DFT results

With RPBE, we obtain for a 2D form of PbBr2 an ionization energy of 7.0 eV.

Calculations on a sheet of SnZnTe2 (+3% biaxial strain in its plane) with HSE06@PBE (remark: doubtful) yield an ionization energy of 5.9 eV.

With HSE06, we obtain for a 2D form of CoNbS4 (+1.5% uniaxial strain along the shortest lattice vector) (remark: doubtful: the step to a band edge, which was taken from another method's bands, may not hold here) an ionization energy of 6.2 eV.

With rVV10, we obtain for a sheet of PbSe (-0.5% uniaxial strain in its plane, at right angles to a shortest lattice vector) an ionization energy of 4.6 eV.